DFT results

Crystal & Space group & Functional & net magnetic moment μ [Bohr magnetons per atom] \\
\hline
zinc-blende gallium phosphide & F-43m & r²SCAN & 0.00 \\